{"compound": "Pd5Ni2", "space_group": "I4/mmm", "method": "DFT (r2SCAN)", "enthalpy of formation [eV atom⁻¹]": 0.01}
{"compound": "In2CaS4", "space_group": "Pnma", "method": "r2SCAN+rVV10", "enthalpy of formation [eV atom⁻¹]": -1.26}